Boltzmann transport at a constant relaxation time (r2SCAN's bands fitted to HSE06's, with spin-orbit coupling) predicts that orthorhombic Na3P in Pmmn (temperature: 600, bands: hse06, doping: 21) has a (S²σ)_max for hole doping (CRTA, τ = 10 fs, T = 600 K) of 70.4 μW/(cm K²), a p-type PF_max (best axis, 600 K, τ = 10 fs) of 83.0 μW/(cm K²) and a peak σS² along the most favourable axis relative to σS² along the least favourable axis at equal p-type doping (600 K) of 1.5. Boltzmann transport at a constant relaxation time (r2SCAN's bands fitted to HSE06's, with spin-orbit coupling) predicts that cubic NiP2 in Pa-3 (temperature: 600, bands: hse06, doping: 21) has a (S²σ)_max for hole doping (CRTA, τ = 10 fs, T = 600 K) of 87.4 μW/(cm K²), a p-type PF_max (best axis, 600 K, τ = 10 fs) of 87.4 μW/(cm K²) and a peak σS² along the most favourable axis relative to σS² along the least favourable axis at equal p-type doping (600 K) of 1.0. Boltzmann transport at a constant relaxation time (r2SCAN's bands fitted to HSE06's, with spin-orbit coupling) predicts that orthorhombic HgCl2 in Cmce (temperature: 600, bands: hse06, doping: 21) has a (S²σ)_max for hole doping (CRTA, τ = 10 fs, T = 600 K) of 40.8 μW/(cm K²), a p-type PF_max (best axis, 600 K, τ = 10 fs) of 73.0 μW/(cm K²) and a peak σS² along the most favourable axis relative to σS² along the least favourable axis at equal p-type doping (600 K) of 5.0.